DFT results

formula & space group & functional & atomic volume [A^3/atom] \\
\hline
tetragonal Co$_2$Cu$_2$Al & I4/mmm, no. 139 & EAM (force field) & 12.4 \\